Relaxed structures from a DFT study of Be on Al's site next to O on As's site in AlAs (F-43m)

They can include metastable forms, forms that only their symmetry keeps from distorting, and reference structures, such as a clean host or a free molecule. Many lattices were held, and may come from another functional. Learned potentials proposed many of the starting structures, and made any amorphous part.

A supercell with the defect (107 Al, 107 As, 1 Be and 1 O atoms), relaxed in r2SCAN:
216
Lattice="0 0 17.0359 0 17.0361 0 -17.0361 0 0" pbc="T T T"
Al -11.357 0.005 0.009
Al -8.493 2.833 0.006
Al -11.345 5.672 0.004
Al -8.5 8.495 0.002
Al -11.35 11.364 0.004
Al -5.674 11.358 0.009
Al -0.007 11.37 0.004
Al -14.22 14.215 0.002
Al -8.499 14.216 0.009
Al -2.846 14.222 0.006
Al -5.53 0.149 0.357
As -1.466 4.213 1.317
As -15.619 1.426 1.413
As -9.93 1.415 1.424
As -6.965 4.123 1.424
As -12.776 4.257 1.419
As -9.89 7.05 1.429
As -15.615 7.101 1.415
As -4.253 7.097 1.413
As -12.774 9.941 1.424
As -7.097 9.933 1.42
As -1.422 9.94 1.419
As -15.665 12.825 1.429
As -9.928 12.787 1.425
As -4.264 12.785 1.425
As -12.782 15.618 1.421
As -1.557 15.751 1.423
As -7.085 15.63 1.462
O -4.614 1.063 1.776
Al -3.196 0.148 2.691
Al -5.53 2.482 2.691
Al -14.206 0.007 2.832
Al -11.357 2.831 2.835
Al -0.051 2.844 2.777
Al -8.437 5.594 2.824
Al -2.835 5.628 2.776
Al -14.209 5.667 2.834
Al -11.343 8.489 2.832
Al -5.672 8.509 2.832
Al -0.012 8.505 2.834
Al -8.526 11.342 2.84
Al -14.225 11.372 2.832
Al -2.848 11.357 2.835
Al -11.373 14.189 2.84
Al -0.085 14.278 2.824
Al -5.707 14.167 2.868
Al -8.548 17.007 2.868
As -1.557 1.416 4.125
As -4.263 4.123 4.125
As -7.085 1.377 4.245
As -15.653 4.24 4.231
As -9.923 4.245 4.247
As -7.083 7.072 4.243
As -1.439 7.062 4.231
As -1.434 12.792 4.247
As -15.643 15.632 4.243
As -4.302 15.63 4.245
As -12.782 1.419 4.257
As -12.78 7.086 4.252
As -15.629 9.935 4.253
As -9.941 9.922 4.259
As -4.26 9.933 4.257
As -12.793 12.775 4.259
As -7.118 12.751 4.279
As -9.965 15.597 4.279
Al -0.085 0.015 5.598
Al -5.664 5.594 5.598
Al -11.373 -0.001 5.686
Al -14.22 2.837 5.661
Al -8.498 2.83 5.659
Al -2.846 2.833 5.654
Al -11.35 5.668 5.667
Al -0.008 5.67 5.664
Al -14.2 8.515 5.669
Al -8.51 8.495 5.671
Al -2.842 8.495 5.661
Al -11.366 11.349 5.676
Al -5.679 11.342 5.687
Al -0.011 11.365 5.667
Al -14.22 14.205 5.671
Al -8.533 14.182 5.693
Al -2.849 14.216 5.659
Al -5.707 17.007 5.708
As -15.665 1.41 7.05
As -9.928 1.415 7.088
As -4.264 1.415 7.091
As -12.779 4.249 7.085
As -7.086 4.245 7.083
As -1.428 4.251 7.085
As -4.269 7.05 7.051
As -15.621 7.094 7.087
As -9.936 7.087 7.096
As -12.782 9.933 7.097
As -7.099 9.922 7.101
As -1.43 9.936 7.085
As -15.628 12.779 7.096
As -9.949 12.767 7.109
As -4.264 12.787 7.088
As -12.793 15.616 7.101
As -7.119 15.596 7.125
As -1.434 15.629 7.084
Al -14.225 0.008 8.503
Al -8.526 -0.001 8.533
Al -2.848 0.004 8.518
Al -11.35 2.836 8.511
Al -5.674 2.831 8.518
Al -0.007 2.835 8.506
Al -14.193 5.677 8.506
Al -8.506 5.668 8.511
Al -2.843 5.672 8.506
Al -11.354 8.514 8.515
Al -5.671 8.49 8.503
Al -0.002 8.522 8.506
Al -8.516 11.349 8.526
Al -14.201 11.36 8.515
Al -2.843 11.364 8.511
Al -11.366 14.199 8.526
Al -5.68 14.189 8.533
Al -0.011 14.209 8.511
As -12.774 1.415 9.934
As -7.097 1.419 9.943
As -1.422 1.421 9.936
As -9.924 4.249 9.939
As -15.614 4.257 9.925
As -4.258 4.257 9.936
As -12.774 7.095 9.934
As -7.092 7.087 9.94
As -1.422 7.101 9.925
As -15.62 9.941 9.934
As -9.937 9.933 9.942
As -4.264 9.941 9.934
As -12.782 12.778 9.942
As -1.43 12.791 9.94
As -15.629 15.623 9.94
As -4.26 15.618 9.943
As -7.099 12.774 9.953
As -9.941 15.616 9.953
Al -17.03 5.685 11.343
Al -11.343 0.008 11.386
Al -5.672 0.007 11.367
Al -0.012 0.005 11.37
Al -14.191 2.843 11.352
Al -8.5 2.837 11.38
Al -2.833 2.846 11.358
Al -11.345 5.677 11.353
Al -5.673 5.667 11.37
Al -14.192 8.523 11.352
Al -8.508 8.515 11.36
Al -2.836 8.524 11.352
Al -11.354 11.36 11.362
Al -5.671 11.372 11.386
Al -0.002 11.37 11.353
Al -14.199 14.206 11.36
Al -8.51 14.204 11.381
Al -2.841 14.215 11.38
As -15.615 1.425 12.775
As -9.89 1.41 12.825
As -4.253 1.426 12.779
As -7.071 4.24 12.813
As -12.764 4.257 12.774
As -1.409 4.27 12.766
As -15.611 7.104 12.771
As -9.927 7.094 12.781
As -4.254 7.1 12.775
As -12.774 9.941 12.78
As -7.092 9.935 12.789
As -1.422 9.951 12.774
As -15.621 12.789 12.781
As -9.936 12.779 12.788
As -4.269 12.825 12.825
As -12.78 15.623 12.789
As -7.083 15.632 12.803
As -1.439 15.644 12.813
Al -14.209 0.005 14.209
Al -2.835 0.063 14.247
Al -17.033 2.847 14.193
Al -11.345 2.836 14.203
Al -5.616 2.844 14.247
Al -14.182 5.685 14.19
Al -8.504 5.67 14.205
Al -2.832 5.682 14.194
Al -17.03 8.532 14.19
Al -11.345 8.522 14.198
Al -5.673 8.505 14.209
Al -14.193 11.37 14.199
Al -8.506 11.365 14.207
Al -2.843 11.369 14.203
Al -11.35 14.209 14.207
Al -0.008 14.211 14.205
Al -8.437 0.015 14.281
Al -5.664 14.278 14.281
As -12.776 1.421 15.618
As -15.606 4.27 15.605
As -9.925 4.251 15.624
As -12.764 7.101 15.618
As -7.071 7.062 15.635
As -1.409 7.109 15.605
As -9.924 9.936 15.626
As -4.258 9.94 15.618
As -15.614 9.951 15.619
As -12.779 12.791 15.626
As -7.086 12.792 15.63
As -1.428 12.791 15.625
As -15.653 15.644 15.635
As -9.924 15.629 15.63
As -1.466 1.523 15.661
As -4.156 4.212 15.663
As -6.965 1.415 15.752
As -4.263 15.751 15.752
Be -2.483 3.194 16.681
Al -0.051 0.063 17.031
Al -14.198 2.846 17.029
Al -5.616 5.628 17.031
Al -17.033 5.682 17.028
Al -14.191 8.524 17.033
Al -2.833 8.517 17.03
